Task: estimate the PBEsol result for YPd (Cmcm, No. 63).
Answer: density of states within about 0.2 eV of the Fermi energy 0.677 states/eV per atom and average band velocity magnitude at E_F 4.656 10⁵ m/s

Q: What does PET-OMat-S (machine-learned potential) give for BaPt4Cd (F-43m, No. 216) (on the lattice of BaPt4In)?
A: The softest optical mode frequency at q = 0 (negative if unstable) is 55.32 1/cm.

Q: What does PBEsol give for MgBeSi2As4 (I-4, No. 82)?
A: The volume is 21.1 Å3/atom.

Task: estimate the CHGNet 0.3.0 (machine-learned potential) result for AlVO4 (aluminum vanadate) (F-43m, No. 216) (+2% biaxial strain in the (001) plane).
Answer: softest optical mode frequency at q = 0 (negative if unstable) -84.43 1/cm

Task: estimate the LDA result for TiTaCu (P4/nmm) (on the lattice of TiWCu).
Answer: density of states within about 0.2 eV of the Fermi energy 0.886 states/eV per atom

Task: estimate the EAM (force field) result for AuAg4 (I4/m).
Answer: C44 50.66 GPa, Poisson's ratio (Hill) 0.357, longitudinal sound velocity v_l (polycrystalline) 3.472 km s⁻¹, isotropic aggregate V_S 1.636 km s⁻¹ and Debye temperature from elastic constants 213.7 K

Task: estimate the SCAN result for Pt4GaAl3 (P4/mmm, No. 123).
Answer: density of states within about 0.2 eV of the Fermi energy 0.311 states/eV per atom

Q: What does r2SCAN give for Li2Ag2TiS4 (I-42m, No. 121) (remark: doubtful)?
A: The electron band mass is 2.06 m_0.

Q: What does HSEsol give for BaMgAl (I4/mmm, No. 139) (-1% uniaxial strain along [110])?
A: The density of states within about 0.2 eV of the Fermi energy is 0.548 states/eV per atom, the energy relative to the unstrained structure is 0.412 meV atom⁻¹ and the σ_uniaxial (tensile > 0) is -0.499 GPa.

Q: What does HSE06 give for Li2AlGaI8 (C2, No. 5) (-0.75% uniaxial strain along [001])?
A: The calculated minimum direct band gap is 3.807 eV.

Q: What does PET-OMAD-S (machine-learned potential) give for Zr3In (P63/mmc, No. 194) (remark: without LO-TO splitting)?
A: The top zone-centre optical mode is 192 1/cm.

Task: estimate the PBEsol result for SrCaLi2P2 (P-3m1, No. 164).
Answer: C13 28.19 GPa, C33 70.76 GPa, C44 43.04 GPa, Poisson's ratio (Hill) 0.183, longitudinal sound velocity v_l (polycrystalline) 6.094 km s⁻¹ and isotropic aggregate V_S 3.795 km s⁻¹

Q: What does SevenNet-0+D3(BJ) (machine-learned potential) give for Zn2SeCl2 (P-3m1, No. 164) (on the lattice of Zn2SCl2) (remark: without LO-TO splitting)?
A: The top zone-centre optical mode is 263 1/cm.

Task: estimate the HSE06+D3(BJ) result for Bi2Te5 (C2/m, No. 12).
Answer: calculated band gap 0.00 eV

Q: What does HSE06 give for Ga2SbTe4 (I4/m, No. 87)?
A: The heat of formation is -0.19 eV/atom.

Q: What does r2SCAN give for MgZn5O6 (P-3m1, No. 164)?
A: The heat of formation is -1.77 eV/atom.

Q: What does r2SCAN give for CoGe2 (cobalt digermanide) (Cmce, No. 64) (+5.4% shear strain between [001] and [100]) (remark: without LO-TO splitting)?
A: The top zone-centre optical mode is 297 1/cm.

Q: What does PBEsol give for BaCa2Zn (P4/mmm, No. 123) (remark: without LO-TO splitting)?
A: The top zone-centre optical mode is 160 1/cm.

Task: estimate the PBEsol result for HfZrIn (I4mm, No. 107).
Answer: bulk modulus B 102 GPa

Q: What does HSE06 give for Ru3Ni3Ge2Si (P-62m)?
A: The density of states within about 0.2 eV of the Fermi energy is 0.680 states/eV per atom.

Task: estimate the MACE-MPA-0+D3(BJ) (machine-learned potential) result for Ga2TeS (P63mc, No. 186) (+0.8% biaxial strain in the (0001) plane).
Answer: volume 26.2 Å3/atom

Q: What does AM05 give for Hf2WAl3 (R-3m, No. 166) (+1.5% uniaxial strain along [0001])?
A: The volume is 17.3 Å3/atom.

Q: What does BLYP give for NiPt5Fe2 (I4/mmm, No. 139)?
A: The net magnetic moment μ is 1.09 Bohr magnetons per atom.

Task: estimate the PBEsol result for Ca2MgS3 (P-3m1).
Answer: ε(0) 12.8